Simulation summary

MnP-type chromium phosphide, (100) in-plane biaxial strain of -4.5%, no out-of-plane cell relaxation
functional: RPBE
density of states within about 0.2 eV of the Fermi energy: 0.705 states/eV per atom
ΔE vs. the undeformed cell: 76.78 meV atom⁻¹
mean in-plane stress σ_∥ (positive = tensile): -24.82 GPa

ScVCu2 (#123)
functional: DFT-LDA
density of states within about 0.2 eV of the Fermi energy: 1.045 states/eV per atom
average band velocity magnitude at E_F: 2.428 10⁵ m/s
spin polarization around the Fermi energy: 13.55 %
highest spin magnetic moment among all atomic sites: 1.447 μ_B

rock-salt HfN (Fm-3m), at 5 GPa
functional: r2SCAN meta-GGA
density of states within about 0.2 eV of the Fermi energy: 0.290 states/eV per atom
average band velocity magnitude at E_F: 11.29 10⁵ m/s

GdFePt (#74), under biaxial strain of +2.4% in the (001) plane
functional: DFT (PBE)
density of states within about 0.2 eV of the Fermi energy: 0.887 states/eV per atom
spin polarization around the Fermi energy: -49.52 %
highest spin magnetic moment among all atomic sites: 6.656 μ_B
ΔE vs. the undeformed cell: 11.21 meV atom⁻¹
mean in-plane stress σ_∥ (positive = tensile): 3.944 GPa

layered perovskite Sr2MoO4 (I4/mmm), +2.4% uniaxial strain along [110], other dimensions held
functional: DFT (PBE)
density of states within about 0.2 eV of the Fermi energy: 0.402 states/eV per atom

TiW3 (Ama2)
functional: r2SCAN meta-GGA
density of states within about 0.2 eV of the Fermi energy: 0.843 states/eV per atom

FePtNi (Imm2), on the lattice of FeCoNi
functional: WC
density of states within about 0.2 eV of the Fermi energy: 1.124 states/eV per atom
average band velocity magnitude at E_F: 3.105 10⁵ m/s
spin polarization around the Fermi energy: 23.30 %
highest spin magnetic moment among all atomic sites: 2.254 μ_B

Sn2Cu (I4/mmm)
functional: DFT (PBE)
density of states within about 0.2 eV of the Fermi energy: 0.417 states/eV per atom

TiNb3Ru4 (Cmmm), -1% uniaxial strain along [100]
functional: DFT (PBE)
density of states within about 0.2 eV of the Fermi energy: 1.047 states/eV per atom
ΔE vs. the undeformed cell: 0.910 meV atom⁻¹
uniaxial tensile stress (negative in compression): -1.772 GPa

ErGa2 (#191)
functional: DFT (PBEsol)
remark: doubtful
density of states within about 0.2 eV of the Fermi energy: 1.838 states/eV per atom
average band velocity magnitude at E_F: 1.621 10⁵ m/s
spin polarization around the Fermi energy: -74.46 %

NiAs-type chromium antimonide
functional: DFT (PBE)
density of states within about 0.2 eV of the Fermi energy: 0.563 states/eV per atom
spin polarization around the Fermi energy: 30.69 %
highest spin magnetic moment among all atomic sites: 2.798 μ_B
expt.: ordered moment = 2.7 μB (B8_1 (NiAs type), for Cr, given as 2S, below Neel point, neutron diffraction)

La2In (P63/mmc), +1% biaxial strain in the (0001) plane
functional: DFT (PBEsol)
density of states within about 0.2 eV of the Fermi energy: 1.545 states/eV per atom
ΔE vs. the undeformed cell: 1.851 meV atom⁻¹
mean in-plane stress σ_∥ (positive = tensile): 0.967 GPa

W2PtNi (#47)
functional: DFT (PBEsol)
density of states within about 0.2 eV of the Fermi energy: 0.797 states/eV per atom
average band velocity magnitude at E_F: 3.560 10⁵ m/s

NiSBr, atomically thin sheet
functional: r2SCAN meta-GGA
density of states within about 0.2 eV of the Fermi energy: 0.587 states/eV per atom

VPtTe4 (#10)
functional: PBE+D3(BJ)
density of states within about 0.2 eV of the Fermi energy: 0.586 states/eV per atom
spin polarization around the Fermi energy: 45.49 %
highest spin magnetic moment among all atomic sites: 1.612 μ_B

fcc iron
functional: DFT-LDA
remark: not the ground state
density of states within about 0.2 eV of the Fermi energy: 1.817 states/eV per atom
average band velocity magnitude at E_F: 3.451 10⁵ m/s
highest spin magnetic moment among all atomic sites: 0.000 μ_B
expt.: ordered moment = 0.7 μB (γ, for Fe, neutron diffraction)